DFT results

the breaking of the In-N bond in a cluster model of InN, InF₂(H₂O)-NHIn(OH)₂(H₂O), on reaction with F⁻ in the aqueous phase (extra explicit waters: 3, etchant: 1 M, path: new group binds to the metal first) was studied in B3LYP-D4/C-PCM (remark: this method missed its lab check; the metal has fewer neighbors than in many solids, so may react far more easily than its film; the metal may hold too few waters; ωB97M-V's barriers on metals are below measured ones; forms with a further bridge, which can be much lower, were left out), where its Gibbs energy rise at 25 °C (between the two points that set ωB97M-V's barrier) equals 77.5 kJ/mol.

Within RPBE//r2SCAN+rVV10, the etch step (*Ge)(*Si)SiF2 + F2(g) → (*Ge)SiF3 + *SiF (F2 breaking the Si-Si back bond; once the site has reacted with 1 F2) on Si0.5Ge0.5(100)-(2×1), with one F on each dimer atom (at the Si that starts bonded to F at 1.59, F at 1.59, Si at 2.34 and Ge at 2.38 Å, whose 2.34 Å bond breaks, 1.22 nm² cell) (remark: not checked against measurements; one random arrangement of the alloy) is found to have an adsorption energy before reaction (negative if bound) of 0.20 eV, a reaction energy (from the separated reactants to the product) of -6.44 eV and a reaction energy (from the separated reactants to the product, at the best site found) of -6.78 eV.

Within harmonic transition-state theory on optB88-vdW//rev-vdW-DF2, the reaction Rh(cod)(Cp)* + O* → Rh(cod)* + cyclo[CH(O)CHCHCHCH]* on Rh(211) (cod: 1,5-cyclooctadiene) (remark: the same calculation in rev-vdW-DF2 missed its lab check on barriers; an adsorbate's ring lies on the surface, and has nearly left its metal; only an estimate, as no saddle converged) is found to have a log10 of the forward rate constant in s⁻¹ (200 °C, per site at unit coverages) of -0.7, a log10 of the forward rate constant in s⁻¹ (300 °C, per site at unit coverages) of 1.5 and a log10 of the forward rate constant in s⁻¹ (400 °C, per site at unit coverages) of 3.2.

An O atom (bonded to 3 In; 3.86 Å from the defect) at an O vacancy (charge +2; the missing O was bonded to 2 In and 2 Zn; nearest metals Zn at 2.1 Å, In at 2.2 Å, In at 2.4 Å, Zn at 3.1 Å and In at 3.8 Å) in non-crystalline In–Ga–Zn oxide with [In]:[Ga]:[Zn] = 3:1:1 was studied in r2SCAN (remark: not checked against measurements; a learned potential made the glass; without the cell's charged background, about 0.2 eV higher per unit of positive charge; with the core hole its sign may differ), where its initial-state O 1s binding-energy shift (relative to its element's mean in the defect-free film) equals -0.21 eV and its initial-state O 1s binding-energy shift (relative to the same atom without the defect) equals -0.19 eV.

The etch step *RuO + *F → RuOF(g) (the Ru is an adatom, and takes F from the terrace) on F-covered Ru(101̄0) (1.1 F atoms per nm² on the terrace) (lateral cell area of 0.92 nm²) was studied in RPBE//r2SCAN+rVV10 (remark: not checked against measurements; its electronic state is in doubt; r2SCAN+rVV10's magnetism here may be an artefact; the open-shell product is less sure; the product is barely a minimum), where its desorption energy of the gaseous product equals 4.25 eV.

Hf₀.₅Zr₀.₅O₂:(Y,Ta) in the polar Pca2₁ phase, on 6.25% and 6.25% of cation sites respectively ((001) film biaxially strained by -2%, one Hf₁₄Zr₁₄Y₂Ta₂O₆₄ SQS, P reversal in 32 f.u., lowest path found, path unconstrained) was studied in HSE06 on r2SCAN+rVV10 geometries, where its theoretical band gap (at the transition state) equals 5.4 eV.

An O atom (bonded to S) of intact adsorbed MeSO3H on clean (0001) surface of cobalt (areal coverage of 1.19 per square nanometer) was studied in RPBE ΔSCF on r2SCAN+rVV10 geometries (remark: not checked against measurements; at best metastable, as a reacted form is lower), where its core-level O 1s binding-energy shift (relative to O bonded to S in gaseous MeSO3H, after adding the adsorbate-free surface's work function) equals -1.27 eV.

Vacancy-mediated tantalum diffusion in AlNTi₂ [P6₃/mmc, No. 194] (substituting for Al, as a complex with a vacant Al site) was studied in optB86b-vdW on r2SCAN geometries (remark: the same calculation in r2SCAN missed its lab check; diffusion in real samples may be far faster), where its activation energy of diffusion with equilibrium vacancies (against bulk Al) equals 3.99 eV.

Within r2SCAN, an O atom (bonded to 1 In, 1 Ga and 2 Zn; to 1 Ga and 2 Zn without the defect; 2.96 Å from the defect) at an O vacancy holding two H (charge +2; as one H on metal and a hydroxyl; the missing O was bonded to 1 In, 1 Ga and 1 Zn; nearest metals Ga at 1.7 Å, In at 2.3 Å, Zn at 2.4 Å, In at 3.3 Å and Zn at 3.4 Å) in non-crystalline In–Ga–Zn oxide with [In]:[Ga]:[Zn] = 2:1:2 (remark: such values missed their lab check; a learned potential made the glass) is found to have a quadrupole coupling C_Q of ¹⁷O of -2.25 MHz and a field-gradient asymmetry η of 0.76.

The reaction N(g) → N(surface) on N-covered Ir(100) at a coverage of 6.8 N atoms/nm², starting from the clean surface (lateral cell area of 1.18 nm²) was studied in rev-vdW-DF2//r2SCAN+rVV10 (remark: r2SCAN+rVV10 missed its lab check), where its mean reaction energy (from zero up to this coverage) equals -5.35 eV.

The recoil ejection of Si(OH)2 from the surface of rearranged form of amorphous SiO2 with OH, then modified (added HF: 0.7 per nm²) (kick along the outward normal to the group Si(OH)2 as a whole, which has 2 Si-O bonds to the surface and whose Si lies 2.52 Å below the highest atom, 1.45 nm² cell at 0 K, one trajectory after a recoil of 16.64 eV) was studied in r2SCAN molecular dynamics (remark: a learned potential made the glass), where its angle of its flight from the normal (as the SiO(OH)2 comes clear) equals 48 degrees, its kinetic energy of its lateral motion (as the SiO(OH)2 comes clear) equals 1.44 eV, its kinetic energy of its rotation and vibration (as the SiO(OH)2 comes clear) equals 1.11 eV, its kinetic energy of the slab (as the SiO(OH)2 comes clear) equals 1.84 eV and its largest displacement in the slab (as the SiO(OH)2 comes clear) equals 2.05 Å.

a Ga DB backed by three N atoms near the interface of SiO₂ with the polar faces of Al₀.₂₅Ga₀.₇₅N (0.6 Å into the Al0.25Ga0.75N from interface 1, the metal face, (0001), of Al0.25Ga0.75N against SiO2, total charge 0, reaction: among the atoms of Ga-H + NH3, a step that breaks Ga-H, Ga-O and N-H and forms Al-N, Al-H, Ga-O and H-H) was studied in HSE06 (remark: one path at one site in one model; the H2 is bound to the site; not checked against measurements), where its reaction energy (final less initial state) equals 1.20 eV.

Within r2SCAN, diffusion of zinc-site indium via zinc vacancies in zinc-blende SZn (path: the lowest for long-range travel, charge -1) (remark: a rival form or path lies close; not checked against measurements) is found to have a migration volume (positive if pressure raises the barrier) of 2.7 Å³, a slope of the migration barrier with tensile biaxial strain in the (001) plane (minimum over orientations) of -41 meV/%, a slope of the migration barrier with tensile biaxial strain in the (001) plane (maximum over orientations) of 50 meV/%, a slope of the migration barrier with tensile strain under uniaxial stress along [110] (minimum over orientations) of -22 meV/% and a slope of the migration barrier with tensile strain under uniaxial stress along [110] (maximum over orientations) of 46 meV/%.

Within r2SCAN, near-interface V_Ge in a SiO₂/Si₀.₇₅Ge₀.₂₅(110) stack (Si₀.₇₅Ge₀.₂₅ strained to the Si lattice) (2.8 Å into the Si0.75Ge0.25 from interface 1, at a site bonded to 4 Si, Fermi level at the VBM of Si0.75Ge0.25, against Ge) (remark: one site in one model; not checked against measurements) is found to have a formation energy (charge -1) of 4.08 eV.

Interstitial fluorine in m-HfO₂ (1×10²⁰ cm⁻³ of defects in the -1 charge state, neglecting phonon-carrier scattering) was studied in PBEsol (partly with r2SCAN force constants) + T-matrix and Boltzmann transport (remark: the same calculation in r2SCAN missed its lab check on dopants that give free carriers; the defect's scattering is probably a little low; the host's anharmonic force constants fit less well than usual), where its mean phonon-defect scattering rate (1.5 THz) equals 11 ns⁻¹, its mean phonon-defect scattering rate (2 THz) equals 57 ns⁻¹, its mean phonon-defect scattering rate (3 THz) equals 54 ns⁻¹, its mean phonon-defect scattering rate (4 THz) equals 55 ns⁻¹, its mean phonon-defect scattering rate (6 THz) equals 88 ns⁻¹ and its mean phonon-defect scattering rate (8 THz) equals 91 ns⁻¹.

Au on Ga's site in β-Ga2O3 [C2/m] (charge +1, spin 1/2, on the Ga site with 6 O at a mean 2.00 Å, about C1 symmetry, nucleus: Ga with 4 O at 1.83 to 1.85 Å, 3.42 Å from the atom with the most spin) was studied in PBEsol on HSE06 geometries (remark: the isotropic part lacks core polarization), where its isotropic ⁶⁹Ga hyperfine coupling a equals -7.93 MHz and its axial ⁶⁹Ga hyperfine coupling b (A∥ = a + 2b) equals 3.10 MHz.

Interstitial palladium in antimonselite (Sb₂Se₃) was studied in HSE06 (remark: a lower state may be missing; less sure for a partly filled d or f shell; this method missed its lab check), where its transition level above valence band (+2/0) equals 0.64 eV, its transition level below conduction band (+2/0) equals 0.80 eV, its transition level above valence band (0/-2) equals 1.04 eV and its transition level below conduction band (0/-2) equals 0.40 eV.

Ir in place of one W atom 5.1 Å below the Si-terminated tetragonal WSi2(112) surface was studied in rev-vdW-DF2 (remark: this method missed its lab check on pure metals), where its substitution energy (Ir taken from solid Ir, W returned to solid W) equals 0.10 eV.

Within PBE0-D3(BJ)//ωB97X-D3(BJ), the gas-phase abstraction Ti(N(CH3)2)2Cl2 + CH3 → Ti(CH3NCH2)(N(CH3)2)Cl2 + CH4 (remark: the same calculation in ωB97M-V missed its lab check on activation energies) is found to have an activation enthalpy at 298 K (from separated reactants, doublet path) of 15.8 kJ/mol.

Within HSE06 on r2SCAN geometries, an O atom (bonded to 1 In and 2 Ga; 2.84 Å from the defect) at an O vacancy holding two H (charge 0; as two H on metals; the missing O was bonded to 1 In and 2 Ga; nearest metals Ga at 2.0 Å, In at 2.0 Å, Ga at 2.4 Å, Ga at 3.0 Å and Ga at 3.2 Å) in amorphous In-Ga-O with In:Ga = 1:5 (remark: such values missed their lab check; a learned potential made the glass; the sign means little, as η is near 1) is found to have a quadrupole coupling C_Q of ¹⁷O of 4.41 MHz.

Within PBEsol + non-self-consistent spin-orbit coupling on rescaled r2SCAN geometries, a free-standing 1.17 nm thick (10-10) film of Pd2Al3 [P-3m1] (10 atomic layers, both faces Al-terminated, 300 K, current along [1-210]) (remark: not checked against measurements) is found to have a ballistic conductance per width of 6.94 G₀/nm, a ballistic conductance per cross-sectional area of 0.461 ×10¹⁵ S/m², a ratio to the bulk's ballistic conductance per area of 0.830 and a ratio to the bulk's conductivity (at the same constant relaxation time) of 0.708.

An H atom (neighbours Ga at 1.54 Å (which has 3 O); nearest O at 2.27 and 2.75 Å) at an O vacancy holding one H (charge 0; as H on metal; the missing O was bonded to 2 In and 1 Ga; nearest metals In at 2.0 Å, Ga at 2.2 Å, Ga at 2.9 Å, In at 3.3 Å and In at 3.6 Å) in amorphous In-Ga-O with In:Ga = 3:1 was studied in r2SCAN (remark: not checked against measurements; a learned potential made the glass; it may ionize in a larger cell; this form is never the stable one in HSE06), where its isotropic ¹H hyperfine coupling equals 37.8 MHz, its principal ¹H hyperfine value (smallest in size) equals 34.0 MHz, its principal ¹H hyperfine value (middle in size) equals 35.1 MHz and its principal ¹H hyperfine value (largest in size) equals 44.3 MHz.

Within r2SCAN on r2SCAN+rVV10 geometries, a surface O atom (bonded to 4 La; 0.7 Å below the adsorbate-free surface's top heavy atom) beside intact adsorbed hexafluoroacetylacetone (enol) on bare hexagonal La2O3(0001) (coverage 0.83 per nm²) (remark: a little less sure, as it converged slowly) is found to have a Bader charge of O (with the core hole, counting its charge) of -0.84 e.

B on Si's site with added H near the interface of nitrided SiO2 on the polar faces of 4H-SiC (3.7 Å into the 4H-SiC from interface 1 (4H-SiC Si face (0001), SiO₂ nitrided)) was studied in HISS (remark: one site in one model; one charge is only metastable; the same calculation in HSE06 missed its lab check), where its transition level above valence band of 4H-SiC (0/-1) equals 4.08 eV.